Computed values

| crystal | case | method | remark | quadrupole coupling C_Q of ¹⁷O [MHz] | field-gradient asymmetry η |
|---|---|---|---|---|---|
| low-density amorphous structure of InGaZnO<sub>4</sub> at 5.53 grams per cubic centimetre | O atom (bonded to 2 In, 1 Ga and 1 Zn; 3.28 Å from the defect) at an O vacancy (charge 0; the missing O was bonded to 2 In and 2 Ga; nearest metals Ga at 1.7 Å, In at 1.8 Å, In at 2.4 Å, Ga at 2.5 Å and In at 3.3 Å) | r²SCAN | such values missed their lab check; a learned potential made the glass | 3.55 | 0.41 |